First-principles data

LiCa2NTe (P4/mmm, #123), Pb-for-Li substitution, 1 in 6 by WC (remark: doubtful: it includes the strain energy of another functional's geometry) -> substitution energy 2.53 eV
δ-Pd2Al3, Ge-for-Al substitution (11-fold site), 1 in 27 by HSE06 hybrid DFT -> substitution energy 0.85 eV
beta-copper monoselenide, Br-for-Se substitution (4-fold site), 1 in 18 by MS-PBEl (remark: doubtful: it includes the strain energy of another functional's geometry) -> substitution energy 0.29 eV
rhombohedral perovskite potassium niobium oxide, Pb-for-Nb substitution, 1 in 7 by DFT (PBEsol) -> substitution energy 8.59 eV
Zr2PtNiGe4 (Pm), Sb substituting for Ge (next to 2 Ni and 1 Pt), 1 in 16 by r2SCAN meta-GGA (remark: doubtful: it includes the strain energy of another functional's geometry) -> substitution energy 0.22 eV
Ca2CuGa3Al4 (C222, #21), Hg-for-Ga substitution (5-fold site), 1 in 9 by DFT-LDA (remark: doubtful: it includes the strain energy of another functional's geometry) -> substitution energy -0.10 eV
Ag4TiTe4 (I-42m, #121), Hf-for-Ti substitution, 1 in 4 by r2SCAN meta-GGA -> substitution energy -0.36 eV
Ca9In3O2 (P-3m1, #164), Ge-for-In substitution (site 2 of 2), 1 in 6 by MS1 (remark: doubtful: it includes the strain energy of another functional's geometry) -> substitution energy -0.26 eV
AgCuIn4 (Fmmm, #69), Zn-for-Cu substitution, 1 in 4 by MACE-MPA-0 (machine-learned potential) -> substitution energy 0.13 eV
RbCu2I3 (Pnma, #62), Sr-for-Rb substitution, 1 in 8 by HSE06 hybrid DFT (remark: doubtful: it includes the strain energy of another functional's geometry) -> substitution energy 1.58 eV
Fe5B2Si (Fmmm, #69), Al-for-Si substitution, 1 in 4 by r2SCAN meta-GGA (remark: doubtful: it includes the strain energy of another functional's geometry) -> substitution energy 0.81 eV
PdIn (P6/mmm, #191), Tl-for-In substitution (site 2 of 2), 1 in 18 by r2SCAN meta-GGA -> substitution energy 0.71 eV
MgTiIrPt (I-4m2, #119), Pd-for-Pt substitution, 1 in 8 by vdW-DF-cx (remark: doubtful: it includes the strain energy of another functional's geometry) -> substitution energy 0.58 eV
SrAuP (P213, #198), Y-for-Sr substitution, 1 in 8 by HSE06 hybrid DFT (remark: doubtful: it includes the strain energy of another functional's geometry) -> substitution energy 0.34 eV
BeAl2SiN4 (I-42m, #121), Zn-for-Al substitution, 1 in 16 by r2SCAN meta-GGA -> substitution energy 4.80 eV
Cu2CdSiS4 (Pmn21), V substituting for Cd, 1 in 4 by DFT (PBEsol) -> substitution energy 0.83 eV